Computed values

When monoclinic HfPtS4 (space group P2/m) is calculated with r2SCAN+D3(BJ) (remark: doubtful: the cell's symmetry or starting geometry may have kept it from a lower structure), the electron effective mass m* is 0.44 m0. We ran DFT (r2SCAN) on monoclinic SnSiGe4C6 (space group Cm) and found that its electron effective mass m* is 0.32 m0. When Ti2N2ClBr (space group R3m) is calculated with revPBE, the electron effective mass m* is 1.35 m0. We ran DFT-PBEsol on cubic Li6CdBr8 (space group Fm-3m) and found that its electron effective mass m* is 0.35 m0. When Mg5Zn3Se6Te2 (space group P1) is calculated with TASK, the electron effective mass m* is 0.27 m0. We ran DFT (LDA) on rhombohedral Cu3AgO2 (space group R-3m) and found that its electron effective mass m* is 0.77 m0. When orthorhombic ScHO2 (space group Cmc21) is calculated with r2SCAN+D3(BJ) (remark: doubtful), the electron effective mass m* is 1.72 m0. We ran DFT (LDA) on a sheet of SnSSe (space group Cm) (1 layer) and found that its electron effective mass m* is 0.33 m0. When monoclinic TiGeN2O (space group Cc) is calculated with revPBE (remark: doubtful), the electron effective mass m* is 2.11 m0. When tetragonal ordered Mg0.2Zn0.8S (space group I-4) is calculated with DFT-PBE, the electron effective mass m* is 0.20 m0. When Li2AlGaTe4 (space group I-4) is calculated with DFT (LDA), the electron effective mass m* is 0.49 m0. We ran LDA (VWN) on rhombohedral InGaSSe (space group R3m) and found that its electron effective mass m* is 0.09 m0. We ran mBJ on HfGeSi4N8 (space group Pm) and found that its electron effective mass m* is 0.74 m0. When monoclinic InGaAl4P6 (space group Cm) is calculated with PBE+D3 (remark: doubtful), the electron effective mass m* is 0.34 m0. When monoclinic SnGeS2Se2 (space group Pm) is calculated with PBE+D3(BJ) (remark: doubtful: the gap is so narrow that the bands may be inverted), the electron effective mass m* is 0.40 m0. We ran vdW-DF-C09 on tetragonal YSi2TaO8 (space group I-4) (remark: doubtful) and found that its electron effective mass m* is 4.02 m0. We ran DFT-PBEsol on trigonal Ti3Pt3Ge2Si (space group P3m1) and found that its electron effective mass m* is 0.54 m0. When alpha-germanium selenide (space group Pnma) is calculated with GLLB-SC, the electron effective mass m* is 0.25 m0. When tetragonal PVO4 (space group I-4) is calculated with WC (remark: doubtful), the electron effective mass m* is 2.37 m0. We ran PBEsol+D3(BJ) on a two-dimensional crystal of monoclinic ordered Cd0.5Mg0.5Cl2 (space group C2/m) (2-layer) and found that its electron effective mass m* is 0.43 m0. We ran DFT-PBE on orthorhombic Na2BiSbSe4 (space group Imma) and found that its electron effective mass m* is 0.25 m0. We ran DFT (LDA) on triclinic Cd3Br4Cl2 (space group P-1) and found that its electron effective mass m* is 0.42 m0. We ran DFT-PBE on MgH2MoO5 (space group P-1) (remark: doubtful) and found that its electron effective mass m* is 3.63 m0. We ran PBE+D3(BJ) on tetragonal LaBiO2I2 (space group P4mm) and found that its electron effective mass m* is 0.23 m0.